Within DFT (r2SCAN), ScMg3Zn8 (R3m) is found to have a shear modulus of 48.8 GPa, a Young's modulus of 121 GPa, a Poisson ratio of 0.24, a density of 5.48 g/cm³, a hydrostatic bulk modulus of 78.7 GPa and a universal anisotropy index of 0.29.
FeVZr (#74) was studied in DFT (r2SCAN), where its calculated band gap equals 0.00 eV.